DFT results

Compound	Symmetry	System	Theory	Remark	Result	measured
Li5Mo3O8	R3m	-	r2SCAN	-	net magnetic moment 0.06 μB per atom	-
Ba2Pb	Pnma	-	r2SCAN+rVV10	-	bulk modulus 21 GPa	-
NbOCl3	P-42_1m	without spin polarization	r2SCAN+rVV10	-	density 3.14 g/cm³; cohesive energy 4.69 eV/atom	NbOCl3 (P42/mnm): density = 3.05 g/cm³
Ba3RhO5	P4/mmm	-	r2SCAN	-	formation energy -2.29 eV per atom	-
ordered CsGe0.5Si0.5	C2/c	-	r2SCAN	-	formation energy -0.23 eV per atom	-
LaY2O3Br3	Pmmn	-	r2SCAN	-	volume 21.8 Å³ per atom	-
CeSi2	I4_1/amd	-	r2SCAN	the magnetic order is undecided	net magnetic moment 0.30 μB per atom	-
B32 NaTl	-	-	PBE	-	net magnetic moment 0.00 μB per atom	-
ordered Rb0.5Li0.5OsO3	P6_3/mmc	-	r2SCAN	-	magnetisation μ0M in r2SCAN 0.00 T	-
CsBO2	Cmc2_1	-	r2SCAN+rVV10	-	shear modulus 13 GPa; Young's modulus 36 GPa	-
LuPd2Al3	P6/mmm	-	r2SCAN	-	density 7.55 g/cm³; energy above competing phases -4 meV/atom; cohesive energy 4.75 eV/atom; states at Fermi level 0.32 per eV per atom	-
Bi2Ni3Mn2O12	R3	-	r2SCAN	-	volume 10.6 Å³ per atom	-
ordered Hg0.5Zn0.5F2	I4_1/a	-	HSE06	-	calculated least direct gap 4.19 eV	-
Ba3Fe2RuO9	R3m	-	r2SCAN	-	largest atomic moment 3.71 μB; magnetisation 0.00 T; lead of parallel spins over the best other order -70 meV per magnetic atom	-
wolframite-type FeVO4	P2/c	-	r2SCAN	-	density 4.80 g/cm³; cohesive energy 5.58 eV/atom	FeVO4 (P-1): density = 3650 kg/m³, or 3.65 g/cm³
K2NaVO4	I-4	-	r2SCAN	-	density 2.70 g/cm³; energy above competing phases 39 meV/atom; cohesive energy 4.69 eV/atom	-
FeMo2O4(SO4)2	P-1	-	r2SCAN	-	formation energy -1.68 eV per atom	-
Cs3(OH)3·2H2O	Cm	-	r2SCAN+rVV10	-	density 3.86 g/cm³; energy above competing phases 15 meV/atom; cohesive energy 3.55 eV/atom	-
CuMnOF2	C2	transition: Curie	r2SCAN+U linear response	-	mean-field Curie temperature by linear response 431 K; Curie-Weiss temperature by linear response -106 K; magnon bandwidth by linear response 292 meV	-
Ni2TiGe	Fm-3m	-	r2SCAN	-	net magnetic moment 0.00 μB per atom	-
Lu2YPd2	P3m1	-	r2SCAN	-	formation energy -0.70 eV per atom	-
Ti2PoO6	P-31m	-	r2SCAN	-	formation energy -2.58 eV per atom	-
BaSi2S5	P-42_1c	-	r2SCAN	-	formation energy -1.21 eV per atom	-
Cs4Cu3F8	Immm	-	PBE	-	largest atomic moment 0.58 μB; magnetisation 0.00 T; lead of parallel spins over the best other order -2 meV per magnetic atom	-